{"formula": "In₂S₃", "sg": "P3₁12", "case": "temperature: 300, bands: hse06, carriers: electrons, doping: 19", "xc": "AMSET without the carriers' screening of phonons (r2SCAN's bands fitted to HSE06's, with spin-orbit coupling)", "mobility of electrons at 300 K by AMSET [cm²/(V s)]": 24, "mobility of electrons at 300 K by AMSET along the second-best axis [cm²/(V s)]": 27, "share of polar phonons in the pure crystal's scattering of electrons at 300 K [%]": 100, "rate at which polar phonons scatter electrons in the pure crystal at 300 K [per ps]": 117.9, "mobility with 10¹⁹ electrons per cm³ at 300 K by AMSET [cm²/(V s)]": 20, "conductivity with 10¹⁹ electrons per cm³ at 300 K by AMSET [S/cm]": 33, "measured": "In2S3 (I41/amd): electron mobility = 17.6 cm²/(V s)"}
{"formula": "ordered In₀.₅Ga₁.₅O₃", "sg": "Cm", "case": "temperature: 300, carriers: electrons, doping: 19", "xc": "AMSET in r2SCAN with spin-orbit coupling", "mobility of electrons at 300 K by AMSET [cm²/(V s)]": 186, "Seebeck coefficient with 10¹⁹ electrons per cm³ at 300 K by AMSET [μV/K]": -115, "peak power factor with electrons at 300 K by AMSET [μW/(cm K²)]": 3.3}
{"formula": "CaSc₂Se₄", "sg": "P2/m", "xc": "AMSET without the carriers' screening of phonons (r2SCAN's bands fitted to HSE06's, with spin-orbit coupling)", "mobility of electrons at 300 K by AMSET [cm²/(V s)]": 47, "peak power factor with electrons at 300 K by AMSET [μW/(cm K²)]": 4.2, "Seebeck coefficient with 10¹⁹ electrons per cm³ at 300 K by AMSET [μV/K]": -229, "peak figure of merit with electrons at 300 K for an assumed lattice": 0.10, "mobility of electrons at 300 K by AMSET along the second-best axis [cm²/(V s)]": 61, "rate at which polar phonons scatter electrons in the pure crystal at 300 K [per ps]": 78.8}
{"formula": "LaIr₄Sn₂GeSb₉", "sg": "P1", "case": "temperature: 300, bands: hse06, carriers: electrons, doping: 19", "xc": "AMSET without the carriers' screening of phonons (r2SCAN's bands fitted to HSE06's, with spin-orbit coupling)", "mobility of electrons at 300 K by AMSET [cm²/(V s)]": 44, "mobility of electrons at 300 K by AMSET along the second-best axis [cm²/(V s)]": 44, "share of polar phonons in the pure crystal's scattering of electrons at 300 K [%]": 95, "rate at which polar phonons scatter electrons in the pure crystal at 300 K [per ps]": 57.0, "mobility with 10¹⁹ electrons per cm³ at 300 K by AMSET [cm²/(V s)]": 39, "conductivity with 10¹⁹ electrons per cm³ at 300 K by AMSET [S/cm]": 62}